clean bixbyite In2O3(111), top In atom (originally bonded to 5 O) carrying 2 Me2amd (the surface has 2 H on its O atoms; Me2amd = N,N'-dimethylacetamidinate), 1.78 nm² cell by r2SCAN+rVV10 (remark: a state may be metastable) -> In Bader charge 1.92 e, total ligand charge from Bader analysis -1.18 e, outward displacement of the In atom 0.91 angstrom, length of the shortest bond between In and a surface atom 2.14 angstrom, number of surface atoms still bonded to the In atom 3